{"formula": "amorphous SiO2 with 4.1 OH/nm²", "case": "reaction [C4H11O2Si]* + Mo(CO)6 → [C4H11O2Si]Mo(CO)5* + CO at a full inhibitor layer of butyltrihydroxysilane (bound by Si(nBu)(OH)3 + H* → SiC4H11O2* + H2O; 2.8 per nm²), 1.45 nm² cell", "xc": "r²SCAN+rVV10", "remark": "not checked against measurements; an unconfirmed saddle; one patch of a glass that a learned potential made; the slab has a lower form", "energy of the transition state with respect to the separated reactants [eV]": 0.70, "activation energy from the adsorbed state [eV]": 1.37}
{"formula": "a-InGaZnO4 model prepared by cooling at 3 K/ps", "case": "In atom (bonded to 6 O; 3.88 Å from the defect) at an O vacancy (charge 0; the missing O was bonded to 1 In, 1 Ga and 1 Zn; nearest metals Ga at 1.5 Å, Zn at 1.8 Å, In at 1.8 Å, In at 3.4 Å and Zn at 3.4 Å)", "xc": "r²SCAN", "remark": "not checked against measurements; a learned potential made the glass; with the core hole its sign may differ", "initial-state In 1s core-level binding energy shift relative to the In average in the defect-free film [eV]": -0.03, "defect-induced initial-state shift in the In 1s binding energy of the same atom [eV]": 0.10}